Simulation summary

Zr2WN4 (space group Pmmn) / DFT (r2SCAN) / net magnetic moment: 0.00 μB/atom
ordered Na0.5Li0.5LuN4O12 (space group P1) / HSEsol / volume: 16.9 Å³/atom
AlSc2CoCu4F24 (space group P2/m) / r²SCAN+U / density: 2.80 g/cm³
Ba2Ru2O7 (space group Ima2) / DFT (r2SCAN) / bulk modulus: 139 GPa